{"compound": "hydrogen-terminated silicon (100)-(2×1) with one hydrogen atom at each end of every dimer", "system": "band of the rock of CH3 bonded to C (mixed with the C-C stretch of CH3 bonded to C; N-C stretch of CH3 bonded to N; the 3rd highest in wavenumber of 4 such; one mode per cell) at the reacting site after the step Si-H* + Hf(NEtMe)4 → Si-Hf(NEtMe)3* + HNEtMe, 1.2 nm² cell", "method": "rev-vdW-DF2", "remark": "not checked against measurements; the product may have lower forms", "infrared band strength per cell for out-of-plane polarisation [km/mol]": 0.4}
{"compound": "α-cristobalite SiO2(101) with 4.9 single silanols per nm²", "system": "band of the O-H stretch of OH bonded to Hf (the highest in wavenumber of 3 such; one mode per cell) at the reacting site before the step Hf-O-H* + ZrCl4 → Hf-O-ZrCl3* + HCl (earlier: HfCl4 binds at O-H and loses Cl as HCl, then H2O replaces the grafted group's Cl with OH, releasing HCl (three times)), 1.6 nm² cell", "method": "GGA-PBEsol", "remark": "not checked against measurements", "infrared band strength per cell for out-of-plane polarisation [km/mol]": 110}